Calculations on a pair made of an Al dopant on a Si site and a F dopant on an O site in α-quartz silicon dioxide in P3$_{2}$21, No. 154 (charge -1, spin 1/2, about C1 symmetry, nucleus: Si with 3 O at 1.63 to 1.65 Å, with the most spin) with r2SCAN on HSE06 geometries (remark: this charge is never the stable one; the isotropic part lacks core polarization) yield an isotropic ²⁹Si hyperfine coupling a of -1226 MHz and an axial ²⁹Si hyperfine coupling b (A∥ = a + 2b) of -50.0 MHz.
Calculations on vacancy-assisted Ta migration in titanium trialuminide in I4/mmm, No. 139 (on Al's site, paired with a vacancy of Al, rich limits set by the pure elements or spontaneous vacancies, ignoring other compounds) with RPBE on r2SCAN geometries (remark: the same calculation in r2SCAN missed its lab check; a lower, disordered structure isn't counted; an upper bound; diffusion in real samples may be far faster) yield an activation energy of diffusion with equilibrium vacancies (Ti-rich) of 2.75 eV and an activation energy of diffusion with equilibrium vacancies (Al-rich) of 3.27 eV.